Computed values

Neutral V_Mg (10-fold site) in orthorhombic Mg₂RhIn₃ (space group No. 51) (24-atom cell) was studied in PBEsol, where its density of states within about 0.4 eV of the Fermi energy equals 0.416 states/eV per atom. Within B1WC, Bi substituting for Se (site 3 of 6) in In5Ga3Te2Se6 (space group P1) (1 in 12) is found to have a calculated widest DOS gap near the Fermi level E_F of 0.577 eV and a calculated HOMO-LUMO gap of 0.000 eV. Co_Fe in tetragonal V₅MoFe₂ (space group No. 139) (12.5% Co) was studied in r2SCAN (remark: doubtful), where its unit-cell parameter a equals 5.912 Å, its c-axis length equals 5.982 Å and its relative change in volume per atom equals 3.983 %. Within WC, P substituting for Sb in SrYSb (space group I4/mmm) (25% P) is found to have a density of states within about 0.4 eV of the Fermi energy of 1.009 states/eV per atom. Within r2SCAN, triclinic MgZn₅Ge₃O₁₂ (space group No. 1) is found to have a formation energy from the elements of -1.9 eV atom⁻¹. Within PBEsol, tetragonal Fe₃Co₃Ni (110) (space group No. 107) (8.7 Å film) is found to have a WF of 4.7 eV. Within PBEsol, monoclinic CaAuBiSe₃ (010) (space group No. 11) (8.1 Å film) is found to have a valence band maximum below the vacuum level of 5.0 eV. hexagonal MoRuGe (11-20) (space group No. 187) (8.4 Å film) was studied in r²SCAN+D3(BJ)+SOC (remark: doubtful: it includes the strain energy of another functional's geometry), where its surface energy σ equals 2.8 J/m². Within MS2, HfSnPt2Se8 (space group P2/m) is found to have a calculated widest DOS gap near the Fermi level E_F of 0.470 eV and a calculated HOMO-LUMO gap of 0.470 eV. orthorhombic CoAg₃Ti₃Al (space group No. 21) was studied in PBEsol, where its reflectance at 589 nm equals 57.08 %, its RI at 589 nm equals 3.358, its extinction coefficient k at 589 nm equals 3.507, its RI at 193 nm equals 1.623 and its extinction coefficient k at 193 nm equals 2.195. tetragonal MoNi₉Al₂ (space group No. 123) was studied in r2SCAN (remark: doubtful: the average over energy may be far from the value at the Fermi level itself, and can even change the other way), where its density of states within about 0.4 eV of the Fermi energy equals 0.649 states/eV per atom. orthorhombic ordered NbNiGe₀.₅Si₀.₅ (010) (space group No. 26) (21.3 Å film) was studied in r2SCAN, where its surface energy σ equals 2.4 J/m². hexagonal ScPt₅ (space group No. 191) was studied in r2SCAN, where its density of states within about 0.4 eV of the Fermi energy equals 0.689 states/eV per atom. The (10-10) surface of Mg3Y3PtSi2 (space group P-62m) (6.2 Å film) was studied in SCAN+rVV10, where its density of states within about 0.2 eV of the Fermi energy equals 0.426 states/eV per atom. Within PBEsol, rhombohedral SrMgZn₂ (11-20) (space group No. 166) (6.9 Å film) is found to have a density of states within about 0.2 eV of the Fermi energy of 0.803 states/eV per atom. Within HSE03, the (110) surface of Ba2Ca3Ag2 (space group C2/m) (4.2 Å film) is found to have a calculated VBM–CBM gap of 0.0 eV.